Simulation summary

Within LAK on r2SCAN geometries, a Zn atom (neighbours O at 1.91, 2.00 and 2.03 Å; nearest metal Zn at 2.90 Å; 2.0 Å from the defect) at an O vacancy (charge +1; the missing O was bonded to 2 Ga and 2 Zn; nearest metals Ga at 1.8 Å, Zn at 2.0 Å, Zn at 2.3 Å, Ga at 2.4 Å and Ga at 3.6 Å) in amorphous InGaZnO4 generated with a cooling rate of 3 K/ps (remark: not checked against measurements; a learned potential made the glass; the isotropic part lacks core polarization; this form is never the stable one in HSE06) is found to have an isotropic ⁶⁷Zn hyperfine coupling of 67.2 MHz, a principal ⁶⁷Zn hyperfine value (smallest in size) of 57.5 MHz, a principal ⁶⁷Zn hyperfine value (middle in size) of 62.5 MHz and a principal ⁶⁷Zn hyperfine value (largest in size) of 81.6 MHz.